First-principles data

Formula & Symmetry & System & Functional & Result \\
\hline
SnSSe & No. 164 & substitutional arsenic on the selenium site (AsSe), 1/8 substitution & PBE+D3(BJ) & lattice constant a 3.736 Å; mean distance from the doped site to its 3 nearest neighbours 2.749 Å; change in volume per atom -0.592 % \\
ordered Mg$_{0.25}$Zn$_{0.75}$O & No. 6 & - & GGA-PBEsol & lattice constant a 5.565 Å; lattice constant b 3.236 Å; lattice constant c 10.70 Å \\